Computed values

Zr2CoNiSi4 (Pm), +1.5% biaxial strain in the (001) plane, other dimensions held | CHGNet 0.3.0 (machine-learned potential) | energy difference ΔE with respect to the unstrained lattice 5.620 meV atom⁻¹ | average in-plane stress (tensile positive) 3.911 GPa
WMo2ReS8 (P3m1) | r2SCAN | magnetic moment per atom 0.08 Bohr magnetons per atom